First-principles data

Q: What does HSE give for Rh3Li2B2 (space group Pbam) (r²SCAN meta-GGA geometry, axes labelled b, a, c from longest to shortest)?
A: The mean Fermi velocity vF is 8.20 ×10⁵ m/s.

Task: estimate the transition-state theory on HSE06-D3(BJ)//r2SCAN+rVV10 result for the reaction O-H* + SiMe3Cl → O-SiMe3* + HCl (SiMe3Cl = chlorotrimethylsilane) on a-SiO2 slab with 4.1 surface OH per nm² (1.45 nm² supercell, gas pressure 10 Pa) (remark: r2SCAN+rVV10 missed its lab check on sticking probabilities; one patch of a glass that a learned potential made; the slab has a lower form).
Answer: log10 of the net rate per site in s⁻¹ at 150 °C, ignoring competing reactions -8.4, log10 of the net rate per site in s⁻¹ at 250 °C, ignoring competing reactions -6.9, log10 of the net rate per site in s⁻¹ at 350 °C, ignoring competing reactions -5.9 and log10 of the net rate per site in s⁻¹ at 450 °C, ignoring competing reactions -5.2

Q: What does HSE06 on r2SCAN geometries give for a Zn atom (bonded to 4 O; 3.32 Å from the defect) at an O vacancy holding one H (charge -1; as H on metal; the missing O was bonded to 3 Ga; nearest metals Ga at 1.8 Å, Ga at 2.4 Å, Ga at 2.5 Å, Ga at 2.6 Å and Zn at 3.0 Å) in amorphous ternary oxide containing gallium and zinc in a mole ratio of 2 to 1 (remark: such values missed their lab check; a learned potential made the glass; metals trap two of the electrons, and in HSE06 such forms are almost never as stable as charge +1)?
A: The ⁶⁷Zn NMR quadrupolar coupling parameter C_Q is 27.5 MHz.

Q: What does rev-vdW-DF2 give for the elementary step SiH3Br* + * → SiH2Br* + H* on Mo5Si3(110) with Si termination (remark: not checked against measurements)?
A: The reaction energy for separately adsorbed reactants and products is -0.75 eV.

Q: What does B2GP-PLYP-D3(BJ)//ωB97X-D3(BJ) give for the gas-phase dissociative ionization e⁻ + SnClBr → SnCl + Br⁺ + 2 e⁻ (remark: not checked against measurements)?
A: The thermodynamic threshold energy at 0 K is 15.06 eV.

Task: estimate the r²SCAN result for a Ga atom (neighbours O at 1.80, 1.83 and 1.84 Å; nearest metal Ga at 3.06 Å; 1.93 Å from the defect) with the most spin in its sphere at an O vacancy (charge +1; the missing O was bonded to 2 Ga and 1 Zn; nearest metals Ga at 1.8 Å, Ga at 1.9 Å, Zn at 2.1 Å, Ga at 3.2 Å and In at 3.5 Å) in amorphous indium gallium zinc oxide with an atomic ratio of In:Ga:Zn = 10:1:1 (remark: not checked against measurements; a learned potential made the glass; it may ionize in a larger cell; this method's Ga and In couplings were 30 to 70% too small in two measured radicals; the isotropic part lacks core polarization; this form is never the stable one in HSE06).
Answer: isotropic average Tr(A)/3 of the ⁶⁹Ga hyperfine tensor 692 MHz, principal hyperfine parameter Aii(⁶⁹Ga), smallest by absolute value 651 MHz, intermediate-magnitude principal value of the ⁶⁹Ga hyperfine tensor 654 MHz and ⁶⁹Ga hyperfine coupling Azz (largest-magnitude principal value) 772 MHz

Q: What does PBE0-D3(BJ)//ωB97X-D3(BJ) give for the reaction BF2I(g) → BFI(g) + F(g) (remark: not checked against measurements)?
A: The 0 K bond dissociation energy is 6.92 eV.

Task: estimate the r2SCAN+rVV10//rev-vdW-DF2 result for the reaction Ir(MeCp)(chd)* + O* → Ir(cyclo[CH2CHCHCHCHCH])(MeCp)* + OH* on Ir(111) precovered with 5.0 O per nm² (1.61 nm² cell, chd: 1,3-cyclohexadiene) (remark: the same calculation in rev-vdW-DF2 missed its lab check on clean surfaces' barriers; the clean surface's cell may differ in width).
Answer: difference in gas-referenced transition-state energy between the covered and clean surfaces (covered − clean) -0.09 eV

Task: estimate the r²SCAN result for an O atom (bonded to 3 In; 2.72 Å from the defect) at an O vacancy (charge 0; the missing O was bonded to 2 In and 2 Zn; nearest metals Zn at 1.7 Å, In at 1.8 Å, In at 2.0 Å, Zn at 2.4 Å and Zn at 3.1 Å) in amorphous indium gallium zinc oxide with an atomic ratio of In:Ga:Zn = 5:1:6 (remark: such values missed their lab check; a learned potential made the glass).
Answer: C_Q(¹⁷O) -2.94 MHz and electric-field-gradient (EFG) asymmetry η 0.60

Task: estimate the r²SCAN result for an O atom (bonded to 4 In; 3.12 Å from the defect) at an O vacancy (charge +2; the missing O was bonded to 3 In and 1 Zn; nearest metals Zn at 1.9 Å, In at 2.3 Å, In at 2.6 Å, In at 2.7 Å and In at 3.2 Å) in amorphous ternary oxide containing indium and zinc in a mole ratio of 2 to 1 (remark: such values missed their lab check; a learned potential made the glass).
Answer: C_Q(¹⁷O) -1.66 MHz and electric-field-gradient (EFG) asymmetry η 0.33

Task: estimate the PBEsol ΔSCF on r2SCAN geometries result for a defect pair of an oxygen vacancy and nitrogen substituting for oxygen in rutile tin dioxide (charge +1, atom: O with 3 Sn at 2.04 to 2.10 Å, 2.8 Å from the defect) (remark: such values missed their lab check).
Answer: O 1s core-level binding energy shift from the defect-free crystal 0.58 eV

Q: What does B2GP-PLYP-D3(BJ)//ωB97X-D3(BJ) give for the gas-phase dissociative ionization e⁻ + ZnCl(NEtMe) → Zn(NEtMe) + Cl⁺ + 2 e⁻ (remark: not checked against measurements)?
A: The thermodynamic threshold energy at 0 K is 17.45 eV.

Task: estimate the HSE06 on r2SCAN geometries result for an O atom (bonded to 1 In and 2 Ga at 1.85 to 2.17 Å) in amorphous ternary oxide containing indium and gallium in a mole ratio of 1 to 2 (defect-free quenched configuration #1) (remark: such values missed their lab check; a learned potential made the glass).
Answer: C_Q(¹⁷O) 6.42 MHz

Q: What does HSE give for arsenic substituting for zinc in indium gallium zinc oxide (space group R3m) (ordered host, defect in charge state +1) (remark: its small supercell probably lowers the symmetry)?
A: The d(As–O) for the 5th nearest O atom is 2.59 angstrom and the spring constant along the line from arsenic to the 5th closest oxygen atom is 0.1 eV/Å².

Q: What does r2SCAN with half a core hole give for the mean spectrum of 8 random O atoms in amorphous Ga2O3 (defect-free, quenched sample 3, 1 eV broadening, energy scale calibrated to ZnO's measured peak) (remark: such values missed their lab check; a learned potential made the glass)?
A: The oxygen K-edge XAS onset (0.25 Mb cross-section threshold) is 532.86 eV, the O K-edge XAS intensity-weighted average energy (IWAE, 528–548 eV) is 539.48 eV, the oxygen K-edge absorption peak energy (1st of 2 peaks) is 534.9 eV and the O K-edge absorption peak energy (2nd of 2 peaks) is 539.0 eV.

Q: What does optB88-vdW//PBE0-D3(BJ) give for the gas-phase reaction Si(CH3)3(OC(CH3)(CHC(CH3)(O))) → Hacac + Si(CH2)(CH3)2 (Hacac: acetylacetone (enol)) (remark: the same calculation in ωB97M-V missed its lab check on main-group barriers)?
A: The activation enthalpy of an individual reaction step at 298 K is 276.0 kJ/mol.